{"formula": "Hf3MgN4", "sg": "R-3m", "case": "element: Mg", "xc": "r²SCAN, harmonic", "square root of the one-axis MSD of magnesium atoms at 298 K calculated with the r²SCAN functional [Å]": 0.073}